a (110)-cut slab of alpha-PbO2-type TiO2 (Pbcn) with 3 cationic layers and vacuum on both sides (clean slab, indexed to a 4.5 × 5.5 × 4.9 Å bulk cell) was studied in LDA on r²SCAN+rVV10 geometries (remark: not checked against measurements; these methods wrongly put other TiO2 phases below rutile), where its excess energy over the rutile-type (P42/mnm) bulk crystal equals 386.6 meV per cation and its relative energy of the corresponding bulk phase (bulk rutile, P42/mnm, taken as zero) equals -28.2 meV per cation.